Compound & Space group & Case & Theory & Remark & Result \\
\hline
beta-silicon nitride & P6$_{3}$/m, no. 176 & substitutional Sb on the N site, nitrogen site having 3 silicon neighbours, mean distance 1.74 Å, excess of spin-up over spin-down worth 1 μB at charge -1 and 0 μB at charge -2, charge -2 relaxed to a metastable form & DD-r2SCAN & it has rearranged away from the named sites; one charge is never the lowest (negative U) & ΔQ (-1/-2) 1.96 amu^½ Å; max. atomic displacement, -1/-2 0.18 angstrom \\
monoclinic hafnium oxide & - & Mo interstitial, μ$_{tot}$(q = +3) = 1 μB, μ$_{tot}$(q = +2) = 2 μB, q = +2 in a metastable atomic configuration & HISS & - & ΔQ (+3/+2) 4.98 amu^½ Å; max. atomic displacement, +3/+2 0.34 angstrom \\
quartz (silica) & P3$_{2}$21, no. 154 & Si vacancy defect paired with an O vacancy defect, μ$_{tot}$(q = +2) = 0 μB, μ$_{tot}$(q = +1) = 1 μB, q = +1 in a metastable atomic configuration & DD-r2SCAN & one charge is never the lowest (negative U) & ΔQ (+2/+1) 3.44 amu^½ Å; max. atomic displacement, +2/+1 0.49 angstrom \\
α-gallium nitride & - & N on the Ga site, μ$_{tot}$(q = 0) = 0 μB, μ$_{tot}$(q = -1) = 1 μB, q = 0 in a metastable atomic configuration & DD-r2SCAN & - & ΔQ (0/-1) 2.60 amu^½ Å; max. atomic displacement, 0/-1 0.35 angstrom \\